Calculated properties

Task: estimate the DFT-HSE06 result for Na21CaZr12O35(NO2) (Cm).
Answer: computed band gap 4.3 eV

Task: estimate the r²SCAN+rVV10 result for Be7C2N2 (Fd-3m).
Answer: computed band gap 1.8 eV

Q: What does r²SCAN+rVV10 give for In2WN2 (Pmm2)?
A: The computed band gap is 0.0 eV.

Q: What does r²SCAN+rVV10 give for HfSn2O6 (Cmmm)?
A: The computed band gap is 2.4 eV.

Q: What does r²SCAN+U give for Be4Al5V3O16 (Pmn21)?
A: The computed band gap is 1.2 eV.

Task: estimate the r²SCANh result for CsCl-type CsI.
Answer: computed band gap 5.0 eV
As measured, it has a band gap of 6.3 eV (B2 (CsCl-type)).

Q: What does r²SCAN+rVV10 give for Ni3PdSb3 (R-3m)?
A: The computed band gap is 0.0 eV.

Task: estimate the DFT-HSE06 result for BiInO3 (R3c).
Answer: computed band gap 4.3 eV

Task: estimate the DFT-HSE06 result for Cs8CrO5(N3)3F (P1).
Answer: computed band gap 1.8 eV

Q: What does DFT-r2SCAN give for Sc2Rh3Ga9 (C2/c)?
A: The computed band gap is 0.0 eV.

Q: What does DFT-HSE06 give for Ca2Al5F19 (P21/m)?
A: The computed band gap is 9.4 eV.

Q: What does DFT-r2SCAN give for Pd2CoSi (Pnma)?
A: The computed band gap is 0.0 eV.

Task: estimate the G0W0 with spin-orbit coupling result for Ga4Al2Te3S3 (Cmc21).
Answer: computed band gap 2.0 eV

Q: What does HSE06 with spin-orbit coupling give for hexagonal antiperovskite Ba3BiN?
A: The computed band gap is 1.0 eV.

Q: What does DFT-HSE06 give for RbKAuBi (Pnma)?
A: The computed band gap is 1.6 eV.

Q: What does r²SCAN+rVV10 give for Y4O5 (P2)?
A: The computed band gap is 0.6 eV.